monoclinic Sr(BrO3)2 (P2_1)
functional: DFT-r2SCAN
theoretical energy band gap: 4.22 eV

tetragonal Ta2WSb (110) (P4_2/mmc)
functional: r²SCAN+rVV10
WF: 4.17 eV